ordered InSb0.5As0.5 (P-6m2, #187) (P = 2 GPa) was studied in r2SCAN, where its volume change equals -3.046 %. r-BN (R3m) (at 1.5 GPa) was studied in r2SCAN+rVV10, where its volume change equals -3.474 %. Within HSE06+D3, rhombohedral S (R-3, #148) (P = 2 GPa) is found to have a volume change of -16.79 %. Within r2SCAN, HfTa3Nb3C7 (R3m, #160) (P = 2.5 GPa) is found to have a volume change of -0.781 %. Within r2SCAN, WGeO4 (P4/mmm, #123) (P = 12 GPa) is found to have a volume change of -4.441 %. Within PBEsol, IrCo8 (I4/mmm, #139) (P = 8 GPa) is found to have a volume change of -2.919 %. Within r2SCAN, PbMgS2 (P3m1, #156) (P = 4 GPa) is found to have a volume change of -7.959 %. TiCoGe (P-62m, #189) (P = 5 GPa) was studied in r2SCAN, where its volume change equals -2.639 %.